Simulation summary

Within r2SCAN+rVV10 with HSE06 band edges, a Gd-for-Mg substitution in trigonal Mg2TeSe (space group P3m1) (site 1a at 0 0 0) (remark: further charges may be stable) is found to have a luminescence band width at 300 K for capture of a hole by the defect with charge 0 of 0.31 eV.
The La vacancy in monoclinic rubidium lanthanum tungstate (space group C2/m) was studied in r2SCAN with HSE06 band edges (remark: further charges may be stable), where its FWHM at 300 K of the luminescence from electron capture by a centre of charge -2 equals 0.73 eV.
The Se vacancy in trigonal Sr2Zn2O2SeS (space group P3m1) was studied in r2SCAN with HSE06 band edges, where its luminescence band width at 300 K for capture of a hole by the defect with charge +1 equals 0.57 eV.
Within DFT-HSE06, the Al vacancy in wurtzite aluminium nitride (space group P6_3mc) is found to have a FWHM at 300 K of the luminescence from electron capture by a centre of charge -2 of 0.60 eV.
Ge on the S site in orthorhombic germanium(II) sulfide was studied in r2SCAN+rVV10 with HSE06 band edges (remark: further charges may be stable), where its FWHM at 300 K of the luminescence from electron capture by a centre of charge 0 equals 0.28 eV.
Sn on Bi's site in Bi2O2(SO4) (space group C2/c) was studied in r2SCAN with HSE06 band edges, where its FWHM at 300 K of the luminescence from electron capture by a centre of charge 0 equals 0.69 eV.
Within DFT-HSE06, a B-for-Si substitution in β-trisilicon tetranitride is found to have a FWHM at 300 K of the luminescence from electron capture by a centre of charge 0 of 0.70 eV.
A Fe-for-La substitution in hexagonal lanthanum(III) oxide was studied in r2SCAN with HSE06 band edges (remark: further charges may be stable), where its luminescence band width at 300 K for capture of a hole by the defect with charge -1 equals 0.71 eV.
The Rh vacancy in monoclinic lanthanum yttrium rhodium oxide (La2YRhO6) (space group P2_1/c) was studied in r2SCAN with HSE06 band edges (remark: further charges may be stable), where its FWHM at 300 K of the luminescence from electron capture by a centre of charge -2 equals 0.55 eV.
Within r2SCAN with HSE06 band edges, an O-for-F substitution in cubic barium difluoride is found to have a luminescence band width at 300 K for capture of a hole by the defect with charge -1 of 0.64 eV.
Within r2SCAN+rVV10 with HSE06 band edges, Br on S's site in RhSF (space group P3m1) is found to have a luminescence band width at 300 K for capture of a hole by the defect with charge 0 of 0.37 eV.
A native Ga interstitial in orthorhombic barium gallium oxide (BaGa4O7) (space group Pmn2_1) was studied in r2SCAN with HSE06 band edges (remark: further charges may be stable), where its FWHM at 300 K of the luminescence from electron capture by a centre of charge +3 equals 0.71 eV.